Calculated properties

compound; system; method; remark; result
isolated neutral Ar–Cs atom pair; lowest electronic state found, relative to the separate atoms; scalar-relativistic CCSD(T); not checked against measurements; "V(r = 2.6 Å) 1.198 eV; V(r = 2.8 Å) 0.610 eV; V(r = 3 Å) 0.312 eV; V(r = 3.25 Å) 0.140 eV; V(r = 3.5 Å) 0.069 eV; V(r = 3.75 Å) 0.038 eV"
isolated neutral Fe–Cd atom pair; lowest electronic state found, relative to the separate atoms; scalar-relativistic CCSD(T); not checked against measurements; "V(r = 1.5 Å) 19.25 eV; V(r = 1.6 Å) 12.97 eV; V(r = 1.8 Å) 5.774 eV; V(r = 2 Å) 2.602 eV; V(r = 2.2 Å) 1.280 eV; V(r = 2.4 Å) 0.808 eV"
isolated neutral He–Xe atom pair; lowest electronic state found, relative to the separate atoms; scalar-relativistic PBE0; the same calculation in r2SCAN missed its lab check on noble gases' repulsion below 80 eV; "V(r = 0.1 Å) 7221.2 eV; V(r = 0.125 Å) 5004.1 eV; V(r = 0.15 Å) 3668.7 eV; V(r = 0.2 Å) 2196.2 eV; V(r = 0.25 Å) 1411.1 eV; V(r = 0.3 Å) 945.2 eV"
isolated neutral Co–Ag atom pair; lowest electronic state found, relative to the separate atoms; scalar-relativistic CCSD(T); "not checked against measurements; less sure, as one determinant describes the pair poorly"; "V(r = 1.1 Å) 85.41 eV; V(r = 1.3 Å) 35.31 eV"
isolated neutral Cu–Ru atom pair; lowest electronic state found, relative to the separate atoms; scalar-relativistic LDA; not checked against measurements; "V(r = 0.7 Å) 563.5 eV; V(r = 0.8 Å) 324.2 eV; V(r = 0.9 Å) 194.5 eV; V(r = 1 Å) 118.7 eV; V(r = 1.1 Å) 72.39 eV; V(r = 1.2 Å) 43.75 eV"
an isolated pair of neutral Mg and Se atoms; lowest electronic state found, relative to the separate atoms; scalar-relativistic Hartree-Fock; not checked against measurements; "V(r = 1.8 Å) 2.332 eV; V(r = 2 Å) 0.323 eV; V(r = 2.2 Å) -0.802 eV"
isolated neutral Be–Tl atom pair; lowest electronic state found, relative to the separate atoms; scalar-relativistic PBE0; not checked against measurements; "V(r = 0.45 Å) 739.9 eV; V(r = 0.5 Å) 549.5 eV; V(r = 0.6 Å) 323.0 eV"
isolated neutral C–Sr atom pair; lowest electronic state found, relative to the separate atoms; scalar-relativistic Hartree-Fock; not checked against measurements; "V(r = 0.9 Å) 71.88 eV; V(r = 1 Å) 44.34 eV; V(r = 1.1 Å) 27.89 eV; V(r = 1.2 Å) 18.14 eV; V(r = 1.3 Å) 12.30 eV; V(r = 1.4 Å) 8.678 eV"
isolated neutral Sb–W atom pair; lowest electronic state found, relative to the separate atoms; scalar-relativistic Hartree-Fock; "not checked against measurements; lacks spin-orbit coupling, which matters here"; "V(r = 1.1 Å) 196.2 eV; V(r = 1.2 Å) 131.4 eV; V(r = 1.3 Å) 89.32 eV; V(r = 1.4 Å) 60.92 eV; V(r = 1.5 Å) 41.23 eV; V(r = 1.6 Å) 27.99 eV"
isolated neutral P–Tl atom pair; lowest electronic state found, relative to the separate atoms; scalar-relativistic MP2; "not checked against measurements; lacks spin-orbit coupling, which matters here"; "V(r = 1 Å) 140.0 eV; V(r = 1.1 Å) 89.11 eV; V(r = 1.2 Å) 57.49 eV; V(r = 1.3 Å) 37.24 eV; V(r = 1.4 Å) 23.93 eV; V(r = 1.5 Å) 15.07 eV"
neutral Mo atom interacting with a second neutral Mo atom in vacuum; lowest electronic state found, relative to the separate atoms; scalar-relativistic CCSD(T); not checked against measurements; V(r = 2 Å) -3.177 eV
isolated neutral Sr–Rh atom pair; lowest electronic state found, relative to the separate atoms; scalar-relativistic CCSD(T); "not checked against measurements; less sure, as one determinant describes the pair poorly"; "V(r = 1.8 Å) 0.966 eV; V(r = 2 Å) -1.094 eV; V(r = 2.2 Å) -1.519 eV"
isolated neutral Na–Ar atom pair; lowest electronic state found, relative to the separate atoms; scalar-relativistic ωB97M-V; not checked against measurements; "V(r = 0.125 Å) 10074.0 eV; V(r = 0.15 Å) 7400.7 eV; V(r = 0.2 Å) 4320.7 eV; V(r = 0.25 Å) 2715.1 eV; V(r = 0.3 Å) 1820.4 eV; V(r = 0.35 Å) 1293.0 eV"
isolated neutral C–Ne atom pair; lowest electronic state found, relative to the separate atoms; scalar-relativistic Hartree-Fock; not checked against measurements; "V(r = 1.3 Å) 4.094 eV; V(r = 1.4 Å) 3.006 eV; V(r = 1.5 Å) 2.213 eV; V(r = 1.6 Å) 1.621 eV; V(r = 1.8 Å) 0.847 eV; V(r = 2 Å) 0.427 eV"
isolated neutral K–Rb atom pair; lowest electronic state found, relative to the separate atoms; scalar-relativistic PBE0; not checked against measurements; "V(r = 1.2 Å) 71.30 eV; V(r = 1.3 Å) 51.25 eV; V(r = 1.4 Å) 37.00 eV; V(r = 1.5 Å) 26.90 eV; V(r = 1.6 Å) 19.60 eV; V(r = 1.8 Å) 10.39 eV"
isolated neutral N–I atom pair; lowest electronic state found, relative to the separate atoms; scalar-relativistic Hartree-Fock; not checked against measurements; "V(r = 1.8 Å) 0.655 eV; V(r = 2 Å) 0.129 eV"